First-principles data

a shorted capacitor of polar (Pca21) HfO2 (001) between Mo(110) electrodes, 8 cation planes thick, bcc Mo strained to fit the film, abrupt single-domain model, polarization counted from cubic fluorite, with 1/2 N added for each outermost cation at its top interface, polarized toward the top interface
functional: HSE06 band edges on the r2SCAN+rVV10 line-up
remark: this method missed its lab check
electron barrier height for polarization directed away from the interface: 2.31 eV
Φ$_n$ (P pointing toward the interface): 2.26 eV
hole barrier Φ$_h$ at the interface with negative bound polarization charge: 3.81 eV
hole injection barrier at the electrode to which the polarization points: 3.86 eV

near-interface trivalent silicon (two Si back bonds, one O back bond), Al$_2$O$_3$ on Si(001), 0.6 Å into the Si from interface 2, the lower (001) face of Si against Al2O3, total charge 0, reaction: Si-H + HF → Si-F + H2
functional: r2SCAN+rVV10
remark: one path at one site in one model; not checked against measurements
forward barrier height: 0.46 eV
reverse barrier: 1.65 eV
ΔE$_{rxn}$: -1.19 eV

NO adsorbed on Al/Cu-terminated θ-CuAl$_2$(101)
functional: detailed balance with unit sticking on RPBE//rev-vdW-DF2
remark: the same calculation in rev-vdW-DF2 missed its lab check on binding energies
log10(k$_d$/s⁻¹) for desorption at 200 °C: -5.4
log10(k$_d$/s⁻¹) for desorption at 300 °C: -1.5
log10(k$_d$/s⁻¹) for desorption at 400 °C: 1.3

bare TiN(100), C atom (in C2H5; bonded to 2 H and C, and to Ti of the surface) of the adsorbed product of the step ZnEt2 → ZnEt* + Et*, coverage 0.86 per nm²
functional: RPBE ΔSCF on r2SCAN+rVV10 geometries
remark: not checked against measurements; the product may have lower forms
ΔBE (C 1s, adsorbate-free surface WF added) vs. C bonded to 3 H and C in DEZn gas: -4.48 eV

In$_2$O$_3$ in the amorphous phase, O atom (neighbours In at 2.08 Å (which has 5 O), In at 2.20 Å (6 O), In at 2.29 Å (5 O), In at 2.45 Å (6 O); 2.32 Å from the defect) at an O vacancy (charge +2; the missing O was bonded to 4 In; nearest metals In at 2.5 Å, In at 2.5 Å, In at 2.5 Å, In at 2.7 Å and In at 3.5 Å)
functional: HSE06 on r2SCAN geometries
remark: such values missed their lab check; a learned potential made the glass
C_Q(¹⁷O): 4.19 MHz
quadrupolar asymmetry parameter η$_Q$: 0.27

ferroelectric orthorhombic HfO$_2$, tantalum-strontium pair (Ta$_{\mathrm{Hf}}$–Sr$_{\mathrm{Hf}}$), charge 0, spin 1/2, about C1 symmetry, nucleus: O with 3 Hf at 2.03 to 2.14 Å, 4.55 Å from the atom with the most spin
functional: HSE06
remark: this charge is never the stable one; the electron may be partly the host's own
¹⁷O isotropic hyperfine coupling constant: -2.56 MHz
uniaxial hyperfine constant b of the oxygen-17 nucleus (A∥ = a + 2b): -2.74 MHz
e²qQ/h for ¹⁷O: 1.67 MHz
electric field gradient asymmetry parameter: 0.49
atomic spin population (Voronoi partitioning): 0.015 electrons
site-projected net spin of p character (PAW sphere): 0.013 electrons

amorphous InGaZnO4 with 6.9 OH per nm², band of the Ga-O stretch of OH bonded to Ga (one mode per cell) at the reacting site before the step O-SiH3* + H2O → O-SiH2(OH)* + H2 (earlier: SiH3(NiPr2) binds at O-H and loses NiPr2 as HNiPr2), 1.2 nm² cell
functional: rev-vdW-DF2
remark: not checked against measurements; one small patch, and a learned potential made the glass
infrared intensity per cell for polarization perpendicular to the surface: 9.8 km/mol

bare Ru(0001) surface, band of the C-O stretch of CO bonded to Ru (mixed with the C-O stretch of CO bonded to W; one mode per cell) at the reacting site before the step W(CO)5* → W(CO)4* + CO* (earlier: W(CO)6 dissociates at its bond to CO), 1.0 nm² surface cell
functional: rev-vdW-DF2
mean length of the bonds involved in the stretch: 1.161 Å

hydroxylated α-quartz SiO$_2$(10$\bar{1}$0) with 7.6 vicinal Si–OH per nm², band of the rock of CH3 bonded to Si (mixed with the antisymmetric Si-C stretch of CH3 bonded to Si; motion of the slab's own bonds; the 3rd highest in wavenumber of 3 such; 2 modes per cell) at the reacting site after the step O-H* + SiMe3(NMe2) → O-SiMe3* + HNMe2, 1.3 nm² surface cell
functional: HSE06-D3(BJ)
remark: such values missed their lab check in r2SCAN+rVV10; the product may have lower forms; less sure, as it couples to atoms that were held
ω$_{harm}$ (intensity-weighted mean): 689 1/cm

H_Si defect 3.8 Å beneath the Co/Si-terminated (110) surface of CoSi$_2$
functional: rev-vdW-DF2
remark: this method missed its lab check on pure metals
E$_f$(H_Si) with μ_H = ½ E(H$_2$, g) and μ_Si from bulk Si: 2.03 eV

wurtzite InN, oxygen in an interstitial position (O$_{\mathrm{i}}$), charge state +1, 1 unpaired electron, free-carrier scattering neglected, defect concentration 1 × 10²⁰ cm⁻³
functional: HSE06 (partly with r2SCAN force constants) + T-matrix and Boltzmann transport
remark: the same calculation in r2SCAN missed its lab check on dopants that give free carriers; the defect's scattering is probably a little low; leaves out scattering by the defect's spin or reorientation; from a small supercell, whose images affect the defect strongly; rough, as an atom is too loosely held to be harmonic
average phonon-defect scattering rate at 0.5 THz: 0.013 ns⁻¹
average phonon-defect scattering rate at 1 THz: 0.32 ns⁻¹
average phonon-defect scattering rate at 1.5 THz: 3.3 ns⁻¹
average phonon-defect scattering rate at 2 THz: 33 ns⁻¹
average phonon-defect scattering rate at 3 THz: 58 ns⁻¹
average phonon-defect scattering rate at 4 THz: 39 ns⁻¹

Ti monomer on Au(111)
functional: r2SCAN+rVV10
remark: this method missed its lab check on barriers; the adatom is metastable, as it's lower once it enters or rearranges the surface
minimum activation energy for surface diffusion by hopping: 0.028 eV
activation energy for adatom exchange with a surface atom: 0.339 eV

ZB AsGa, vacancy-boron pair (V$_{\mathrm{As}}$–B$_{\mathrm{Ga}}$), charge 0, spin 1/2, about Cs symmetry, nucleus: Ga with 3 As at 2.50 to 2.62 Å and 1 Ga at 2.86 Å, 4.15 Å from the atom with the most spin, mean of 2 alike
functional: PBEsol on HSE06 geometries
remark: this charge is never the stable one
atomic spin population (Voronoi partitioning): 0.013 electrons

pristine Nb(110), ordered monolayer of the carboxylic acid C7H6O2 (R-COOH → RCOO* + ½ H2, R = phenyl), packing density 4.34 molecules/nm², 2 per supercell
functional: BEEF-vdW on rev-vdW-DF2 geometries
remark: this kind of calculation missed its lab check; such changes were mostly too negative; a carboxylate has bent over, and binds through its carbon too
work-function modification Δϕ due to the coating: -1.03 eV

Si$_{0.5}$Ge$_{0.5}$(100)-2×1 capped with one F per dimer atom, etch step F2(g) → F (on a further Ge) + F (on the site's own Ge), with none of the surface's bonds parted, though Si-Ge is stretched to 2.9 Å (the first reaction of F2 near the Ge-Si dimer bond of (*Ge)2(*SiF)GeF), 1.22 nm² supercell
functional: r2SCAN+rVV10
remark: a structure isn't fully relaxed; its electronic state is in doubt; one random arrangement of the alloy
difference in zero-point vibrational energy between the product and the separated reactants: 0.03 eV

m-phase HfO$_2$(001) contacted on both sides by TaN(001), O atom (bonded to 4 Hf at 2.12 to 2.21 Å; 2.6 Å from the defect's centre; 4.6 Å into the monoclinic HfO2(001) from the electrode's outer plane) at an O vacancy (2.0 Å into the monoclinic HfO2(001) from the electrode's outer plane) in a stack
functional: PBEsol ΔSCF on r2SCAN geometries
remark: atoms' shifts narrowly missed their lab check; one small model of the interface; the stack has a lower, rebuilt form; atoms move off their sites; the oxide's binding energies are probably too high
O 1s core-electron binding energy (CEBE) from the Fermi level, with one-line calibration to experiment: 532.27 eV